* (110) orthorhombic Zn2SnGeN4 surface (space group Pmn2_1, no. 31), outermost layer Sn, subsurface N, from the bulk band edges: r2SCAN ionization energy 5.1 eV
* (100) tetragonal TiTaO4 surface (space group I4_1md, no. 109), outermost layer O, subsurface TiTaO2, from the bulk band edges: HSE06 ionization energy 6.0 eV
* BeCdSn2P4 (space group I-4), (101) surface, ending in half a plane of Cd over P, from the bulk band edges: r2SCAN ionization energy 5.0 eV
* LaP5 (space group P21/m), (011) surface, ending in P over P, P and P, from the bulk band edges: HSE06 ionization energy 5.0 eV
* LiMnFeF6 (space group P321), (11-20) surface, ending in half a plane of F over Li, from the bulk band edges: HSE06 ionization energy 7.8 eV
* (331) vacancy-ordered double perovskite Cs2TeCl6 surface (space group Fm-3m, no. 225), outermost layer 2 Cl (out of CsCl3), subsurface CsCl (out of CsCl3) and Te, from the bulk band edges: HSE06 ionization energy 6.9 eV
* (101) orthorhombic BiAsS3 surface (space group Pnma, no. 62), outermost layer S, subsurface AsS and S, from the bulk band edges: HSE06 ionization energy 6.3 eV
* (010) triclinic La6OsI10 surface (space group P-1, no. 2), outermost layer I, subsurface I and LaI, from the bulk band edges: HSE06 ionization energy 4.3 eV